{"formula": "potassium magnesium tin telluride K2MgSnTe4", "sg": "I-42m, #121", "case": "(100) facet, 4.3-Å-thick slab", "xc": "PBEsol+D3(BJ)", "electron affinity [eV]": 3.81}
{"formula": "intermetallic Pd5CuGa6", "sg": "Cmmm, #65", "xc": "HSE06", "remark": "doubtful: it includes the strain energy of another functional's geometry", "formation energy [eV per atom]": -0.63}
{"formula": "strontium platinum hydride Sr2PtH6", "sg": "Cmce, #64", "case": "(110) facet, 10.3-Å-thick slab", "xc": "PBEsol", "surface energy [J/m²]": 0.68}
{"formula": "titanium platinum carbide Ti3PtC2", "sg": "P63/mmc, #194", "case": "neutral C interstitial, relative to the pure elements, supercell of 48 atoms", "xc": "TM", "remark": "doubtful: it includes the strain energy of another functional's geometry", "formation energy [eV]": 0.51}
{"formula": "hafnium silicide Hf2Si", "sg": "P-62m, #189", "xc": "r2SCAN+SOC", "formation energy [eV per atom]": -0.72, "measured": "Hf2Si (I4/mcm): formation enthalpy -190 kJ/mol (298 K)"}
{"formula": "intermetallic HfZrCu6", "sg": "Pmm2, #25", "case": "neutral vacancy on the Cu sublattice (site 3 of 4), relative to the pure elements, supercell of 32 atoms", "xc": "PBEsol", "formation energy [eV]": 0.98}
{"formula": "magnesium bismuth oxide MgBiO3", "sg": "R3, #146", "case": "Mg-site Li (site 1 of 2), 1 out of 8", "xc": "LDA", "remark": "doubtful: it includes the strain energy of another functional's geometry", "substitution energy [eV]": 2.78}
{"formula": "Hf2TeSe", "sg": "Pc", "xc": "mBEEF", "energy of mixing from HfSe and HfTe in the I41md structure [meV/atom]": 59.66}